Calculated properties

* tetragonal Y2AuO4 (space group I4/mmm): DFT (PBEsol) density 7.827 g/cm³, mean distance to the nearest neighbour 2.166 Å, lattice constant a 4.034 Å, lattice constant c 11.44 Å, mean distance from the Y site to its 4 nearest neighbours 2.279 Å
* orthorhombic WTe2 (space group Pnma): rVV10 density 8.977 g/cm³, mean distance to the nearest neighbour 2.791 Å, lattice constant a 6.371 Å, lattice constant b 3.567 Å, lattice constant c 14.29 Å, shortest distance from W to another atom 2.755 Å [experimental value: WTe2 (Pmn21): density 9.43 g/cm³]
* cubic ScPtAgGa (space group F-43m): DFT (PBEsol) density 10.69 g/cm³, mean distance to the nearest neighbour 2.762 Å, lattice constant a 6.379 Å, mean distance from the Sc site to its 8 nearest neighbours 2.762 Å
* Tl2CO (space group P3m1): DFT (PBEsol) density 9.947 g/cm³, mean distance to the nearest neighbour 2.263 Å, lattice constant a 3.773 Å, lattice constant c 5.914 Å, mean distance from the Tl site to its 4 nearest neighbours 2.287 Å
* orthorhombic ordered Zr0.25Hf0.75Si2 (space group Amm2): r2SCAN meta-GGA density 7.221 g/cm³, mean distance to the nearest neighbour 2.556 Å, lattice constant a 7.295 Å, lattice constant b 3.664 Å, lattice constant c 14.65 Å, mean distance from the Hf site to its 10 nearest neighbours 2.785 Å
* Al2NAs (space group R3m): DFT (PBE) density 3.637 g/cm³, mean distance to the nearest neighbour 2.065 Å, lattice constant a 3.538 Å, lattice constant c 18.06 Å, mean distance from the As site to its 4 nearest neighbours 2.379 Å
* hexagonal K2CdZnAs2 (space group P-6m2): DFT (PBEsol) density 4.046 g/cm³, mean distance to the nearest neighbour 2.861 Å, lattice constant a 4.368 Å, lattice constant c 10.08 Å, mean distance from the Cd site to its 3 nearest neighbours 2.522 Å
* tetragonal SrCaTa2O6 (space group I-42m): DFT (PBEsol) density 7.703 g/cm³, mean distance to the nearest neighbour 2.127 Å, lattice constant a 5.595 Å, lattice constant c 8.065 Å, mean distance from the Ta site to its 6 nearest neighbours 2.016 Å
* rhombohedral PrYO2F2 (space group R3m): DFT (PBEsol) density 6.045 g/cm³, mean distance to the nearest neighbour 2.320 Å, lattice constant a 3.851 Å, lattice constant c 19.24 Å, mean distance from the Pr site to its 8 nearest neighbours 2.415 Å
* rhombohedral ordered RuGe0.125Si0.875 (space group R3): DFT (PBEsol) density 8.572 g/cm³, mean distance to the nearest neighbour 2.389 Å, lattice constant a 6.645 Å, lattice constant c 16.38 Å, mean distance from the Ru site to its 13 nearest neighbours 2.693 Å
* tetragonal Ni2TlAl (space group P4/mmm): DFT (PBE) density 9.924 g/cm³, mean distance to the nearest neighbour 2.667 Å, lattice constant a 4.288 Å, lattice constant c 3.173 Å, mean distance from the Tl site to its 8 nearest neighbours 2.667 Å
* CdGa2O4 spinel: DFT (PBE) density 6.256 g/cm³, mean distance to the nearest neighbour 2.061 Å, lattice constant a 8.754 Å, mean distance from the Ga site to its 6 nearest neighbours 2.043 Å [experimental value: density 6.62 g/cm³ (spinel, X-ray density), a = 8.57 Å (spinel)]